Simulation summary

When Lu2Te3 in R-3m is calculated with r2SCAN+rVV10, the volume is 32.8 Å³/atom.
When FeNaSe₂ in Pna2₁ is calculated with r²SCAN, the theoretical density is 3.72 g/cm^3, the formation energy with respect to competing phases is 23 meV atom⁻¹ and the crystal binding energy relative to isolated atoms is 3.47 eV atom⁻¹.
When NiBeO₃ in P6₃/mmc (nonmagnetic calculation) is calculated with r²SCAN, the E_form is -1.39 eV atom⁻¹.
We ran r2SCAN+rVV10 on GaCu₂Se₂I in P4̄m2 and found that its G is 25 GPa and its modulus of elasticity in tension is 65 GPa.
We ran HSEsol on CsAlI4 in Pnna and found that its calculated E_gap is 4.33 eV.
When FeCaO₂ in I4₁/amd is calculated with r2SCAN+U, the net magnetization is 0.00 μ_B/atom.
When CaLaV2O6 in R32 (double counting: following, kelvin: 600) is calculated with PBEsol+DMFT at 600 K, paramagnetic, the DMFT bandgap E_g in the PM phase is 0.0 eV, the m*/m_DFT from DMFT is 2.6, the γ per formula unit (DMFT) is 33.4 mJ/(mol K²), the largest screened local moment along one axis from paramagnetic DMFT is 1.0 μB and the largest instantaneous local magnetic moment along one axis from DMFT is 1.77 μB.
When RuCoNa₂O₄ in P2/m is calculated with r2SCAN+U (remark: the magnetic order is undecided), the net magnetization is 0.00 μ_B/atom.
Experimentally, VF2 (P42/mnm) has a density of 3960 kg/m³ (tetragonal). We ran r2SCAN+U on VF2 in P42/mnm and found that its theoretical density is 3.94 g/cm^3 and its formation energy with respect to competing phases is -117 meV atom⁻¹.
We ran r²SCAN on Mn₅As₂Se₂ in Cccm and found that its theoretical density is 4.83 g/cm^3 and its crystal binding energy relative to isolated atoms is 3.63 eV atom⁻¹.
We ran r²SCAN on ZnMnAs in P2₁/m and found that its net magnetization is 0.00 μ_B/atom.
We ran PBEsol on AuKRb₂Se₂ in R3m and found that its E_form is -0.91 eV atom⁻¹.
We ran r²SCAN on CoNbB₂ in Pnma and found that its E_form is -0.60 eV atom⁻¹.
When HgPd₃Sr₂ in R3̄m is calculated with r²SCAN, the net magnetization is 0.00 μ_B/atom.
When PdNi₂P in Cmcm is calculated with r²SCAN, the E_form is -0.49 eV atom⁻¹.
We ran r²SCAN on K2CN2 in I4/mmm and found that its volume is 24.3 Å³/atom.
We ran r²SCAN on Al₂VTi₃C₂ in P3m1 and found that its G is 122 GPa and its modulus of elasticity in tension is 290 GPa.
When IrCs₂O₃ in Immm is calculated with a learned potential, on a structure that the potential relaxed and DFT didn't, the V_MLIP (MLIP-relaxed geometry, not DFT-relaxed) is 21.10 Å³/atom, the formation energy from a machine-learning potential on its own relaxed structure without DFT relaxation is -1.199 eV atom⁻¹ and the energy relative to competing phases from a machine-learning potential, on a geometry optimized with the potential but not with DFT is 65 meV atom⁻¹.
When Mn₇YO₁₂ in Im3̄ is calculated with r2SCAN+U, the highest magnetic moment on any atom is 3.51 μB, the μ_0M_s is 1.59 T, the modulus of the electron spin polarization P(E_F) is 100 % and the magnetic energy difference ΔE = E_other − E_FM (lowest-energy other order) is 56 meV per magnetic atom.
When CuBO2 in R-3m is calculated with r²SCAN, the volume is 7.5 Å³/atom.
When ThIF₃ in P6̄m2 is calculated with r²SCAN, the volume is 21.7 Å³/atom.
When PtIrB₂ in P6̄m2 is calculated with r²SCAN, the theoretical density is 15.06 g/cm^3, the crystal binding energy relative to isolated atoms is 6.41 eV atom⁻¹ and the D(E_F) is 0.242 per eV per atom.
We ran r²SCAN on perovskite TaThN₃ and found that its theoretical density is 11.42 g/cm^3 and its crystal binding energy relative to isolated atoms is 7.14 eV atom⁻¹.
We ran r²SCAN on AgFeF5 in P-1 and found that its E_form is -2.02 eV atom⁻¹.
We ran r2SCAN+rVV10 on PtCs₂ in P6₃/mmc and found that its volume is 36.0 Å³/atom.
We ran r2SCAN+U+rVV10 on V₂O₁₄S₃ in C2 and found that its E_form is -1.67 eV atom⁻¹.
We ran r²SCAN on Gd₂O₂Te in I4/mmm and found that its highest magnetic moment on any atom is 6.85 μB, its μ_0M_s is 0.00 T and its magnetic energy difference ΔE = E_other − E_FM (lowest-energy other order) is -5 meV per magnetic atom.
We ran r²SCAN on TcTi₂Li in Fm3̄m and found that its E_form is -0.14 eV atom⁻¹.
We ran HSE06 on PdNa₂Sb₂ in Cmcm and found that its calculated E_g^dir is 0.61 eV.
We ran r²SCAN on InAgTb in P6₃/mmc and found that its bulk modulus B is 70 GPa.
We ran r2SCAN with independent particles and HSE06's gap, at long wavelengths on AlBiO₃ in Cm (gap: HSE06, wavelength: 589, thickness: 500) and found that its index of refraction n(λ → ∞) at the independent-particle level is 2.24 and its Δn(ω→0) in the IPA is 0.152.
We ran PBE on OsBa₂H₆ in P3̄m1 and found that its E_form is -0.45 eV atom⁻¹.